First-principles data

1. (11-20)-oriented Hf2ZrNbN3 surface [R3m], film 6.3 angstroms in thickness: BEEF-vdW (remark: doubtful: it includes the strain energy of another functional's geometry) surface energy 2.21 J/m2
2. Ti7Co6 [R-3m], neutral Ti vacancy (6-fold site), 52-atom cell, Co-rich: DFT (r2SCAN) energy of formation 1.99 eV